Within SevenNet-l3i5+D3(BJ) (machine-learned potential), F (space group Fmmm) (at a pressure of 2 GPa) (remark: doubtful: it relaxed to a cell whose proportions differ from the given one's by over 8%; without LO-TO splitting) is found to have a highest zone-center phonon of 826 cm-1.